Calculated properties

Within DFT-PBEsol, Sn3N4 (space group P31c) (remark: doubtful: the gap is so narrow that the bands may be inverted) is found to have a mean electron mass of 0.09 electron masses.
ordered Cd0.4Mg0.6O (space group I-4m2) was studied in DFT-PBEsol, where its mean electron mass equals 0.24 electron masses.
La2YAlO6 (space group P4/mmm) was studied in DFT-PBE, where its mean electron mass equals 0.82 electron masses.
Within DFT-r2SCAN, BiAlO3 (space group R3m) is found to have a mean electron mass of 0.32 electron masses.
Within DFT-PBEsol, MnS (space group R-3m) (+1.2% biaxial strain in the (0001) plane) is found to have a mean electron mass of 0.72 electron masses.
Within revPBE+D3(BJ), ZnSiN2 (space group P3m1) is found to have a mean electron mass of 0.25 electron masses.
In2Ga2AlP5 (space group C222) was studied in DFT-r2SCAN (remark: doubtful), where its mean electron mass equals 0.19 electron masses.
Within DFT-PBE, NaSc2CuO4 (space group C2/m) is found to have a mean electron mass of 0.65 electron masses.
Within DFT-PBE, a two-dimensional crystal of Bi2SeTe2 (+2% uniaxial strain in its plane, at right angles to a shortest lattice vector, other dimensions held) is found to have a mean electron mass of 0.10 electron masses.
TaNbV2O10 (space group Pm) (+0.5% biaxial strain in the (100) plane) was studied in DFT-PBE, where its mean electron mass equals 1.31 electron masses.
AlInGa4P4As2 (space group Cm) (+2% biaxial strain in the (100) plane) was studied in DFT-r2SCAN, where its mean electron mass equals 0.20 electron masses.
Within PW91, NaTaSO2 (space group P4/mmm) is found to have a mean electron mass of 0.25 electron masses.
BaHgGeSe4 (space group Ama2) (+1.8% shear strain between [001] and [010]) was studied in DFT-r2SCAN, where its mean electron mass equals 0.47 electron masses.
Within DFT-PBE, Rb3Ge3Br2ClI6 (space group Cm) is found to have a mean electron mass of 0.08 electron masses.
GeSnSSe (space group R3m) was studied in optB88-vdW, where its mean electron mass equals 0.30 electron masses.
A two-dimensional crystal of ordered WSe1.5S0.5 was studied in GFN1-xTB (tight binding), where its mean electron mass equals 0.46 electron masses.
LaSi2NbO8 (space group I-4m2) (+2.4% biaxial strain in the (100) plane) was studied in DFT-PBEsol (remark: doubtful: the k-points may have missed a band edge, or a crossing of bands), where its mean electron mass equals 2.64 electron masses.
Within vdW-DF-C09, anticotunnite Na2S is found to have a mean electron mass of 0.25 electron masses.
half-Heusler ScPdSb (space group F-43m) was studied in DFT-PBE (remark: doubtful: the gap is so narrow that the bands may be inverted), where its mean electron mass equals 0.84 electron masses.
NaScSe2O6 (space group Pnma) was studied in DFT-PBEsol, where its mean electron mass equals 3.28 electron masses.
Within DFT-r2SCAN, Pb3CdSe4 (space group C2/m) (+3% biaxial strain in the (100) plane) is found to have a mean electron mass of 0.22 electron masses.
AlNbO4 (space group Cmmm) was studied in DFT-r2SCAN, where its mean electron mass equals 0.90 electron masses.
In2Al5P2Sb5 (space group Cm) was studied in PBE+D4 (remark: doubtful), where its mean electron mass equals 0.35 electron masses.
W3MoS8 (space group Imm2) (-1% uniaxial strain along [100]) was studied in optB88-vdW (remark: doubtful), where its mean electron mass equals 0.63 electron masses.
Within DFT (LDA), MgSiN2 (space group P3m1) is found to have a mean electron mass of 0.31 electron masses.
Within DFT-r2SCAN, Sc2AlN3 (space group R3) is found to have a mean electron mass of 0.74 electron masses.
ordered SnS0.5Se1.5 (space group C2/m) (+2% biaxial strain in the (100) plane, other dimensions held) was studied in PBEsol+D3 (remark: doubtful), where its mean electron mass equals 0.09 electron masses.
Sc2InAlN4 (space group Cmmm) was studied in DFT-PBE (remark: doubtful), where its mean electron mass equals 0.28 electron masses.
Within DFT-PBEsol, scheelite-type NaReO4 is found to have a mean electron mass of 2.95 electron masses.
Within DFT-r2SCAN, Al2BN3 (space group P3m1) (at 4 GPa) (remark: doubtful) is found to have a mean electron mass of 0.65 electron masses.
Within DFT-r2SCAN, K3Sb2Cl9 (space group P321) (+1.5% biaxial strain in the (0001) plane) is found to have a mean electron mass of 0.97 electron masses.
Within PBE+D3(BJ), ordered K0.75Li0.25Ge (space group Pnma) is found to have a mean electron mass of 0.39 electron masses.